| compound | space group | case | functional | result |
|---|---|---|---|---|
| Pt₂Si₃ | P6₃/mmc | external pressure of 8 GPa | DFT-PBEsol | density of states within about 0.2 eV of the Fermi level 0.266 states/eV per atom |
| Zr₆RuRh | I4/mmm | -1.2% (001) biaxial strain | r2SCAN+rVV10 | density of states within about 0.2 eV of the Fermi level 0.894 states/eV per atom; energy relative to the unstrained cell 3.861 meV/atom; mean in-plane stress, positive in tension -2.423 GPa |
| W₃Cr₃C₂N₄ | P3m1 | - | MACE-MPA-0 (machine-learned potential) | formation energy -0.1 eV per atom |
| TiPtS₄ | P2/m | - | rev-vdW-DF2 | formation energy -0.9 eV per atom |